Simulation summary

formula, system, theory, remark, result
bare β-Si3N4(0001), "surface N atom (bonded to H and 2 Si; 0.3 Å below the adsorbate-free surface's top heavy atom) beside reacted HF (split into F (on Si) and H (on N)), coverage 0.67 per nm²", r2SCAN+rVV10, "the surface is metastable, as it has a lower form; other products may be lower", bonded N–H distance 1.01 Å; shortest N–Si bond 1.70 Å; maximum bond distance r_max(N–Si) 1.72 Å
α-cristobalite SiO2(101) surface with 4.9 single silanol groups per nm², "N atom (in C4H14N3Zr; bonded to 2 H and Zr; accepting an H bond from O) of the adsorbed product of the step O-Zr(NMe2)3* + NH3 → O-Zr(NH2)(NMe2)2* + HNMe2 (earlier: Zr(NMe2)4 binds at O-H and loses NMe2 as HNMe2), surface concentration Γ = 0.61 nm⁻²", r2SCAN+rVV10, the product may have lower forms, "bonded N–H distance 1.01 Å; bonded N–Zr distance 2.13 Å; accepted H-bond length (H···acceptor, O donor) 1.68 Å; height above the topmost non-hydrogen atom of the adsorbate-free surface 1.5 Å"